the aqueous cleavage of the Si-O bond of Si(CH3)F2-OSiH3 (a cluster model of a low-k organosilicate) by water (helped by H3PO4), 3 further explicit waters, etchant at 1 mol/L, associative path
functional: PBE0-D3(BJ)/SMD//B3LYP-D4
remark: this method missed its lab check; in ωB97M-V/SMD it lies below a neighboring minimum, so is no barrier from that side
Gibbs free energy of the second transition state (H transfer) relative to the separated reactants at 25 °C: 54.6 kJ/mol

the aqueous oxidation of the Cd-Te bond of Cd(OH)(H2O)2-TeH (a cluster model of CdTe) by Br2, 3 further explicit waters, etchant at 1 mol/L, multistep oxidation
functional: r2SCAN-D4/SMD//B3LYP-D4
remark: this method missed its lab check; no saddle was found, so a constrained structure stands in for it; in ωB97M-V/SMD it lies below a neighboring minimum, so is no barrier from that side; a structure keeps a stray imaginary mode; includes the metal's uptake of water; the metal may hold too few waters
ΔG‡ of TS2 (Br–Br scission, 25 °C) measured from the separated reactants: -94.7 kJ/mol

the aqueous cleavage of the Si-N bond of SiF3-NHSi(NH2)3 (a cluster model of silicon nitride) by water, 3 further explicit waters, in pure water, associative path
functional: ωB97M-V/SMD//B3LYP-D4
remark: this method missed its lab check; in ωB97M-V/SMD it lies below a neighboring minimum, so is no barrier from that side
Gibbs free energy of the second transition state (H transfer) relative to the separated reactants at 25 °C: 12.2 kJ/mol

the aqueous cleavage of the Si-C bond of Si(OH)3-CH3 (a cluster model of a low-k organosilicate) by acid hydrolysis with H3O⁺, 4 further explicit waters, etchant at 1 mol/L, dissociative path
functional: r2SCAN-D4/SMD//B3LYP-D4
remark: this method missed its lab check; in ωB97M-V/SMD it lies below a neighboring minimum, so is no barrier from that side; probably too high, as the hydronium must stay beside the bond
Gibbs free energy of the second transition state (H transfer) relative to the separated reactants at 25 °C: 109.1 kJ/mol